Calculated properties

Within HSE06 hybrid DFT, Er on Be's site in wurtzite BeO [P63mc] is found to have a d_min(Er–O), q = -2 of 2.09 angstrom, an Er off-site displacement, q = -2 of 0.45 angstrom, a d_min(Er–O), q = -3 of 2.09 angstrom, an Er off-site displacement, q = -3 of 0.43 angstrom, a d_min(Er–O), q = -5 of 2.09 angstrom and an Er off-site displacement, q = -5 of 0.34 angstrom.
Within DD-RSH-CAM, an erbium dopant on a barium site in tetragonal perovskite TiBaO3 (remark: the perfect host is probably unstable at 0 K) is found to have a d_min(Er–O), q = +1 of 2.27 angstrom, an Er off-site displacement, q = +1 of 0.56 angstrom, a d_min(Er–O), q = 0 of 2.25 angstrom and an Er off-site displacement, q = 0 of 0.57 angstrom.
An erbium dopant on an indium site in rhombohedral GaInZnO4 [R3m] was studied in DD-RSH-CAM (remark: this charge state isn't settled), where its d_min(Er–O), q = +2 equals 2.14 angstrom and its Er off-site displacement, q = +2 equals 0.38 angstrom.
Within r2SCAN meta-GGA, an erbium dopant on a germanium site in hexagonal GeO2 (remark: this charge state isn't settled) is found to have a d_min(Er–O), q = +3 of 2.01 angstrom, an Er off-site displacement, q = +3 of 2.24 angstrom, a d_min(Er–O), q = +2 of 2.03 angstrom, an Er off-site displacement, q = +2 of 1.92 angstrom, a d_min(Er–O), q = 0 of 2.04 angstrom and an Er off-site displacement, q = 0 of 0.44 angstrom.